Computed values

compound, system, functional, remark, result
H–Si(111) (one Si–H bond per surface Si), "band of the skeletal bend at N bonded to two C and Hf (mixed with the skeletal bend at Hf bonded to three N and Si; 3 modes per cell) at the reacting site after the step Si-H* + Hf(NEtMe)4 → Si-Hf(NEtMe)3* + HNEtMe, lateral cell size 1.2 nm²", rev-vdW-DF2, the product may have lower forms, harmonic wavenumber (intensity-weighted mean) 409 cm-1
"bare α-quartz SiO2(0001), closed by siloxane bridges", "band of the antisymmetric Si-O stretch of O bonded to Hf and two Si (the lower in wavenumber of 2 such; one mode per cell) at the reacting site after the step HfCl4 → HfCl3* + Cl*, 1.4 nm² cell", rev-vdW-DF2, such values missed their lab check in r2SCAN+rVV10; the product may have lower forms, harmonic wavenumber 963 cm-1